Calculated properties

According to ωB97M-V//PBE0-D3(BJ), the gas-phase reaction BiH2(NEtMe) → BiH2(NHMe) + C2H4 (remark: not checked against measurements) has an enthalpy of activation at 298 K (one step) of 253.9 kJ mol⁻¹, a Gibbs free energy of activation at 298 K and 1 bar (one step) of 254 kJ mol⁻¹, a Gibbs free energy of activation at 500 K and 1 bar (one step) of 254 kJ mol⁻¹ and a Gibbs free energy of activation at 700 K and 1 bar (one step) of 254 kJ mol⁻¹.
According to LAK on r²SCAN geometries, an H atom (of a hydroxyl; nearest O at 0.969 and 2.43 Å; its O has In at 2.13 Å (which has 5 O), In at 2.27 Å (6 O)) at interstitial H (charge -1; as a hydroxyl; nearest metals In at 2.6 Å, In at 2.7 Å, Zn at 2.8 Å, Ga at 2.8 Å and Zn at 3.2 Å) in amorphous multicomponent oxide with In, Ga and Zn cations in a mole ratio of 2:1:1 (remark: such values missed their lab check, which had only other elements; a learned potential made the glass; it may ionize in a larger cell; metals trap two of the electrons, and in HSE06 such forms are almost never as stable as charge +1) has a ²H quadrupole coupling C_Q (eQV_zz/h) of 0.296 MHz and a quadrupole asymmetry parameter η of 0.06.
According to PBE0-D3(BJ)//ωB97X-D3(BJ), the gas-phase dissociation Ru(CO)4(thf) → Ru(CO)4 + THF (thf: tetrahydrofuran) (remark: not checked against measurements) has a D_0 of 0.60 eV.
At the rev-vdW-DF2//r²SCAN+rVV10 level, the reaction NH2(surface) + 1/2 Br2(g) → Br(surface) + 1/2 N2(g) + H2(g) on rearranged configuration of a-Si3N4 with surface NH2 and NH after Br-for-NH2 substitution at 3.4 nm⁻² (simulation cell with a 1.16 nm² cross-section parallel to the surface) (remark: not checked against measurements; a rebuilt layer, which a real surface needn't reach; its edge-sharing tetrahedra may be unusually reactive; one patch of a glass that a learned potential made) shows an average reaction energy from zero to this coverage of 0.08 eV.
According to vdW-DF2, Ti(NMe2)4 adsorbed on bare Ti(0001) (coverage 0.84 per nm², intact) (remark: at best metastable, as a reacted form is lower in r2SCAN+rVV10) has a min. d(N–Ti), adsorbate N to surface Ti of 2.20 Å.
At the rev-vdW-DF2 level, SiH4 adsorbed on bare Ni(111) (coverage 1.20 per nm², reacted: split into SiH3 (on Ni) and H (on Ni), 1 Si-H bond opened) shows a min. d(Si–Ni), adsorbate Si to surface Ni of 2.19 Å.
According to r²SCAN+rVV10, a C-on-N substitution (C_N) in h-BN has a QTAIM charge of the C atom with the defect in the 0 charge state of -2.21 e and a QTAIM charge of the C atom with the defect in the -1 charge state of -2.67 e.
At the optB88-vdW//rev-vdW-DF2 level, the reaction Sc(MeCp)3(g) + 3 Al(CH3)3(g) → Al3Sc(s) + 3 cyclo[C(CH2)CHCHCHCH](g) + 9/2 C2H4(g) + 6 H2(g) (remark: this method missed its lab check, putting depositions too far uphill) shows a ΔEel for the reaction of 10.32 eV, a free energy of reaction, ΔGr, at 200 °C and a partial pressure of 1 bar for each gas of 3.94 eV, a free energy of reaction, ΔGr, at 300 °C and a partial pressure of 1 bar for each gas of 2.86 eV and a free energy of reaction, ΔGr, at 400 °C and a partial pressure of 1 bar for each gas of 1.78 eV.
According to r²SCAN, La interstitial in a-Si3N4 (total cell charge 0, mean over cells of the lowest-energy site) (remark: a learned potential made the glass; the guest binds to a flaw of the glass in some cells; charge or spin leaves the guest in some cells) has a QTAIM charge of La of 1.94 e and a total spin moment of the cell of 1 μ_B.
According to transition-state theory on r²SCAN+rVV10, one HF molecule in organosilicate glass (SiCOH) with CH2 as a quarter of its bridges (modelled as Si32C16O48H32) (remark: not checked against measurements; the glass is a bond-switching model; uncertain by an order of magnitude or more; a real film may be far more permeable) has a log₁₀[P/(mol m⁻¹ s⁻¹ Pa⁻¹)] for the dilute gas at 200 °C, 5-cell median of -13.4 and a log₁₀[P/(mol m⁻¹ s⁻¹ Pa⁻¹)] for the dilute gas at 400 °C, 5-cell median of -13.9.
According to r²SCAN+rVV10, wurtzite Al0.75Sc0.25N with Ga on 33.3% of the cation sites (stress-free, one quasi-random Al20Ga16Sc12N48 cell) has an Al effective coordination number of 4.0, a d_mean(Al), bond length of 1.901 Å, a Ga effective coordination number of 4.0, a d_mean(Ga), bond length of 1.956 Å, a Sc effective coordination number of 4.0 and a d_mean(Sc), bond length of 2.073 Å.
At the PBEsol on rescaled r²SCAN geometries (VASP) level, Al_C at the (111) intrinsic stacking fault in C (No. 227) (q = -1, with respect to the same defect in the bulk) (remark: not checked against measurements) shows a relative energy of the site with local hexagonal stacking at a distance of 0.3 Å from the middle of the fault of -0.595 eV and a relative energy of the site with local hexagonal stacking at a distance of 1.8 Å from the middle of the fault of -0.195 eV.